First-principles data

[PBEsol ΔSCF on r2SCAN+rVV10 geometries] pristine (10-10) facet of β-phase Si3N4, surface N atom (bonded to H and 2 Si; donating an H bond to N; level with the adsorbate-free surface's top heavy atom) beside reacted Hf(NMe2)4 (split into C6H17HfN3 (on N and Si), H (on N) and C2H6N (on Si)), coverage 0.76 × 10¹⁴ cm⁻² (remark: its lab check passed, but had no case like this; other products may be lower): N 1s core-level binding energy (CLBE, from the surface's pre-adsorption vacuum level, aligned to one measured peak) = 403.41 eV, N 1s binding energy shift relative to the substrate peak = -0.25 eV